crystal & symmetry & case & theory & remark & result \\
\hline
ZnCdLi₂As₂ & R3m, No. 160 & on the lattice of Li2CdZnP2 & DFT-r2SCAN & - & calculated smallest valence-to-conduction band gap at the same k-point 1.090 eV \\
Hg₂ZnCdSTe₃ & Amm2, No. 38 & -0.8% biaxial strain in the (001) plane & PET-OMat-S (machine-learned potential) & without LO-TO splitting & highest Γ-point phonon frequency 214 1/cm \\
Ta3Sb2 & R-3m & - & DFT-r2SCAN & - & volumetric mass density 12.34 g/cm³; average nearest-neighbor distance 2.865 angstrom; unit cell dimension a 5.831 angstrom; cell parameter along the c axis 21.56 angstrom; Ta-site bond length averaged over the 11 nearest neighbours 2.932 angstrom \\
ordered HfS₁.₅Se₀.₅ & C2/m, No. 12 & - & r2SCAN+D3(BJ)-ATM & - & calculated band-gap energy 1.08 eV \\
Heusler AlRu₂Nb & - & +1.6% uniaxial strain along [001], other dimensions held & SevenNet-0 (machine-learned potential) & - & frequency of the lowest Γ-point optical mode (negative values denote imaginary frequencies) 14.44 1/cm \\
PbCdC₄N₄S₄ & C2, No. 5 & - & DFT-PBEsol & - & electron effective mass m* 1.16 m_e \\
BNbO₄ & I-4, No. 82 & - & DFT-HSE06 & - & calculated smallest valence-to-conduction band gap at the same k-point 6.463 eV \\
AgTi4 & I4/mmm & +1.5% shear strain between [100] and [001] & DFT-HSE06 & - & N(E) within ~0.2 eV of E_F 0.850 states/eV per atom; strain energy 1.148 meV/atom; σ_shear 1.405 GPa \\
Pd2Te2SeS & Pm & - & DFT-PBEsol & - & frequency of the lowest Γ-point optical mode (negative values denote imaginary frequencies) 82.88 1/cm; electron-phonon coupling constant λ 0.485; 300 K electron mean free path 6.196 nm \\
Mn₄CaSrP₄ & Cmmm, No. 65 & - & DFT-PBEsol & - & V/N 15.5 Å³/atom \\
ordered BaSn₀.₅Ge₀.₅ & Amm2, No. 38 & - & DFT-HSE06 & - & transverse sound velocity v_t of the polycrystalline aggregate 1.942 km s⁻¹; Debye temperature (elastic) 193.1 K \\
In₂AlGa₂Sb₅ & R3m, No. 160 & - & DFT-HSE06 & - & calculated band-gap energy 0.43 eV \\